Computed values

- triclinic O8SeTi3 (space group P1, #1): DFT (r2SCAN) minimum Se–O interatomic distance 1.68 Å, minimum Ti–O interatomic distance 1.78 Å
- monoclinic Ba2Cu3O7PbY (space group Cm, #8): DFT (r2SCAN) calculated smallest direct gap 0.34 eV, bandgap calculated with spin–orbit coupling (SOC) 0.07 eV